- Cu2HgGeSe2S2 in Fmm2: GW (G0W0 from HSE06) quasiparticle weight at the valence band maximum 0.74, quasiparticle residue at the bottom of the conduction band 0.79
- tetragonal AuCu2Hf3 in P4mm: r²SCAN calculated electronic band gap Eg with SOC included 0.00 eV
- BaPd2InGa in P4/nmm: r²SCAN absorption cross section per unit volume of a small sphere in water from 400 to 700 nm 31 μm²/μm³, absorption cross section per unit volume of a small sphere in water from 700 to 1350 nm 4.9 μm²/μm³
- monoclinic SnNp3Rb3Se8 in P2/m: r2SCAN+rVV10 DOS at the Fermi level 0.19 per eV per atom
- MgZn in Cmmm: r²SCAN NN Zn–Zn separation 2.64 Å, nearest-neighbour bond length d(Mg–Zn) 2.85 Å
- tetragonal Pd4ZrHf2Sb4 in I-42m: r²SCAN hydrostatic pressure coefficient of the energy gap 10.5 meV/GPa, calculated slope of Eg versus the natural logarithm of volume -1.20 eV, calculated derivative of the smallest direct gap with respect to ln V -0.63 eV, bulk modulus 114 GPa
- trigonal CoLuI in P-3m1: HSE06 calculated E_gap 0.00 eV
- orthorhombic Al3LaSrO7 in Cmm2: r²SCAN Vzz at the Sr nucleus -6.87 ×10²¹ V/m², asymmetry parameter of the electric field gradient at Sr 0.02, modulus of the strontium nuclear quadrupole coupling e²Qq/h 50.7 MHz, position of the highest-frequency peak in the strontium NQR spectrum 8.45 MHz, Vzz at the La nucleus -20.0 ×10²¹ V/m², asymmetry parameter of the electric field gradient at La 0.29
- orthorhombic NbTa2Ti2B6 in Cmmm: r²SCAN unscreened Drude plasma energy 3.75 eV, lowest of the three principal unscreened plasma energies 3.11 eV, ħω of the lowest plasmon 22.60 eV, solar absorptance αs (opaque) 45 %, T_lum (film thickness 10 nm) 26 %, width of the hyperbolic frequency range 0.00 eV
- tetragonal Pd6Mn2B in P4/mmm: r²SCAN B0 159 GPa
- ScRu2Sn in Fm-3m: r²SCAN interband imaginary permittivity ε″ at 3 eV 14, interband imaginary permittivity ε″ at 5 eV 11
- anti-Ruddlesden-Popper Sr4P2O in I4/mmm: r2SCAN with spin–orbit coupling valence-band ΔSO 0.058 eV, hole-band spin splitting 0.00 meV, valence-band spin-splitting strength αv 0.00 eV Å, conduction band spin-splitting energy 0.00 meV, conduction-band spin-splitting coefficient α 0.00 eV Å